Simulation summary

## extra H atom at an interstitial site near the amorphous HfO2/amorphous In2O3 interface, z = 0.5 Å into a-HfO2 (z = 0 at interface 2), nearest bonded atoms 1 O at q = +1 and 2 In at q = -1
TASK results
remark: one site in one model; its depth differs with its charge; the same calculation in HSE06 missed its lab check
effective Hubbard correlation energy U of the defect at charge 0: -4.20 eV

## N vacancy in the near-interface region of Si3N4 on polar-face Al0.25Ga0.75N, 0.8 Å deep in Al0.25Ga0.75N from interface 2, the N-polar (000-1) face of Al0.25Ga0.75N in contact with Si3N4, coordinated by 3 Ga and 1 Si
DFT-HSE06 results
remark: one site in one model; this method missed its lab check
effective Hubbard correlation energy U of the defect at charge +2: -0.51 eV
effective Hubbard correlation energy U of the defect at charge +1: 2.38 eV
effective Hubbard correlation energy U of the defect at charge 0: 0.14 eV
effective Hubbard correlation energy U of the defect at charge -1: 1.24 eV

## peroxide defect (q = +2) formed by hole self-trapping in amorphous In-Ga oxide with In:Ga = 1:5, residing within a few Å of an O atom with states at the top of the valence band, original first shell: 1 Ga at 1.86 Å, 2 In at 2.03 and 2.13 Å
DD-PBE0 results
remark: a learned potential made the glass; not checked against measurements, and a related check on crystals missed; a single hole may be bound too weakly; one site in one model
effective correlation energy U: -0.63 eV

## oxygen interstitial (O_i) in a-In-Ga-Zn-O with In:Ga:Zn = 1:4:1, at a site where it rests at charge 0 as a peroxide ion, with O bonded to Ga at 1.84 Å, Zn at 2.04 Å, and O bonded to In at 2.22 Å, Ga at 2.28 Å
HSE06 (relaxed in HSE06) results
remark: a learned potential made the glass; not checked against measurements, and a related check on crystals missed; one site in one model; includes a lasting rearrangement of the glass; a lower form of another sort isn't counted
effective correlation energy U: -1.02 eV

## Ga vacancy near the interface of Al2O3 on GaN(0001), 0.8 Å deep in GaN from interface 1, the Ga-polar (0001) face of GaN in contact with Al2O3, coordinated by 3 N and 1 O
HISS results
remark: one site in one model; the defect moves or rebonds away from this site; includes a wider rearrangement of the stack; not converged with the cell's size; the same calculation in HSE06 missed its lab check
effective Hubbard correlation energy U of the defect at charge +3: 1.17 eV
effective Hubbard correlation energy U of the defect at charge +2: 0.28 eV

## O vacancy near the monoclinic-HfO2(001)/amorphous-SiO2 interface, 1.5 Å from interface 1 on the m-HfO2 side, 3-fold Hf-coordinated site
HISS results
remark: one site in one model; the same calculation in HSE06 missed its lab check
effective Hubbard correlation energy U of the defect at charge +1: 0.68 eV
effective Hubbard correlation energy U of the defect at charge 0: 1.48 eV
effective Hubbard correlation energy U of the defect at charge -1: 0.72 eV

## N on O's site in amorphous InGaZnO4 of low density (4.75 g/cm³), at an O site originally bonded to Ga at 1.84 Å, In at 2.04 Å, In at 2.11 Å
DFT-r2SCAN results
remark: a learned potential made the glass; not checked against measurements, and a related check on crystals missed; a single hole may be bound too weakly; one site in one model; the holes would rather be in the valence band
effective correlation energy U: 1.22 eV

## N vacancy close to the Si(111)/Si3N4 interface, layer: amorphous Si3N4, distance from interface 2: 3.6 Å, bonded atoms: 3 Si
TASK results
remark: one site in one model; includes a wider rearrangement of the stack; the carrier is trapped on other atoms nearby; its rebonding leaves an atom further out short of a bond; not converged with the cell's size; the same calculation in HSE06 missed its lab check
effective Hubbard correlation energy U of the defect at charge +2: -0.92 eV
effective Hubbard correlation energy U of the defect at charge +1: 2.33 eV
effective Hubbard correlation energy U of the defect at charge 0: -0.48 eV

## oxygen interstitial (O_i) in a-In-Ga-Zn-O with In:Ga:Zn = 2:3:1, peroxide when q = 0, with d(O–In) = 2.10, 2.13 Å for one O, d(O–Ga) = 1.91 Å and d(O–In) = 2.33 Å for the other
DFT-r2SCAN results
remark: a learned potential made the glass; not checked against measurements, and a related check on crystals missed; a single hole may be bound too weakly; one site in one model; a lower form of another sort isn't counted
effective correlation energy U: -0.34 eV

## N on O's site in amorphous Ga-Zn oxide (Ga:Zn = 1:2), at an O site originally bonded to Ga at 1.92 Å, Zn at 1.96 Å, Zn at 1.99 Å, Zn at 2.09 Å
HSE06 (relaxed in HSE06) results
remark: a learned potential made the glass; not checked against measurements, and a related check on crystals missed; one site in one model
effective correlation energy U: -0.34 eV

## extra H atom at an interstitial site near the amorphous SiO2/amorphous InGaZnO4 interface, z = 1.9 Å into a-InGaZnO4 (z = 0 at interface 2), nearest bonded atoms 1 O at q = +1 and 1 Zn at q = -1
DFT-HSE06 results
remark: one site in one model; the H stays a proton, with its electrons on the stack's own atoms; this method missed its lab check
effective Hubbard correlation energy U of the defect at charge 0: -1.48 eV

## SiO2 on Si(110), Si dangling bond (backed by three Si, a centre of the Pb family) near the interface, 1.0 Å into the Si from interface 1
TASK results
remark: one site in one model; the same calculation in HSE06 failed its lab check
effective Hubbard correlation energy U of the defect at charge 0: 0.89 eV